- cubic InP [F-43m], full screw dislocation, Burgers vector 1/2⟨110⟩, line along ⟨110⟩, core structure: glide set, reconstructed with a double period, dipole array with cores 20 Å apart: r²SCAN (remark: not checked against measurements) coefficient of ln(R/r_c) in the elastic energy per unit length 0.277 eV/Å, excess volume per unit length of dislocation line 1.7 Å³/Å